Computed values

Formula	Space group	System	Theory	Remark	Result
Ru2Al3	I4/mmm	Ir migration by the vacancy mechanism, on Al's site, paired with a vacancy of Al	PBEsol on r2SCAN geometries	not checked against measurements; the host rearranges differently round the pair and the lone vacancy; in the lowest pair an atom of Ru has filled the Al vacancy and left its own site empty	E_b(solute–vacancy), with E_b > 0 for attraction 0.83 eV
monoclinic zirconium oxide	-	O_i-Nb_Zr associate, charge -2, spin 1/2, about C1 symmetry, nucleus: Zr with 8 O at 2.08 to 2.52 Å, 3.39 Å from the atom with the most spin	PBEsol on HSE06 geometries	-	net unpaired spin inside the atomic Voronoi polyhedron 0.009 electrons
transition state for diffusion of H into the N-terminated ε-TaN(10-11) surface	-	H coverage 1.2 atoms/nm², between the most stable subsurface sites at depths of up to 2.15 Å and 2.15–4.3 Å	rev-vdW-DF2	the saddle leads to a state with a displaced host atom	height of the hydrogen atom over the uppermost atoms of the pristine surface -3.76 Å; shortest d(H–Ta) 1.96 Å; shortest d(H–N) 2.28 Å; H Bader charge -0.51 e
Pt on Si's site near the interface of pseudomorphic Si0.75Ge0.25 on Si(001)	-	depth 1.9 Å in Si (interface 1), site coordinated by 4 Si	TASK	one site in one model	E_t − E_v (0/-1), Si0.75Ge0.25 0.51 eV
Ru(0001)-p(2×2)-O (θ = 1/4, hcp sites)	-	Co atom (in C12H9Co2O6; bonded to 5 C) of reacted dicobalt hexacarbonyl tert-butylacetylene (split into C12H9Co2O6 (on O and Ru) and H (on Ru)), coverage 0.57 × 10¹⁴ cm⁻²	r2SCAN on r2SCAN+rVV10 geometries	other products may be lower	ground-state QTAIM charge of Co 0.59 e; Bader charge on core-ionised Co, counting the hole's positive charge 0.44 e; change in adsorbate Bader electron population from the ground state to the core-hole state (overestimates electron transfer) 0.92
dissociative ionization of gaseous Mn(SiH3)(CO)4 to Mn(SiH3)(CO)3⁺ + CO + 2e⁻ by electron impact	-	-	B2GP-PLYP-D3(BJ)//ωB97X-D3(BJ)	not checked against measurements; a ground state's spin is unsure	0 K thermochemical threshold energy 9.97 eV
one S atom on freestanding graphene with a single-ring hole passivated by 6 H atoms, one on each rim atom	-	at the penetration transition state	r2SCAN+rVV10	-	frozen-sheet ν̃_harm of the highest guest mode 393 cm⁻¹; wavenumber of the guest's 2nd highest vibration in the harmonic approximation (sheet immobilised) 210 cm⁻¹; guest harmonic frequency ω (mode 3 in descending order, sheet held stationary) 153 cm⁻¹
gaseous ZnH(CF3)	-	name: hydrido(trifluoromethyl)zinc	G0W0@ωB97X-D3(BJ)//ωB97X-D3(BJ)	not checked against measurements	binding energy of occupied level 2, counted from the highest, with levels of like energy grouped 12.9 eV; binding energy of occupied level 3, counted from the highest, with levels of like energy grouped 14.8 eV; binding energy of occupied level 4, counted from the highest, with levels of like energy grouped 15.3 eV; binding energy of occupied level 5, counted from the highest, with levels of like energy grouped 16.4 eV; binding energy of occupied level 6, counted from the highest, with levels of like energy grouped 17.8 eV; binding energy of occupied level 7, counted from the highest, with levels of like energy grouped 18.3 eV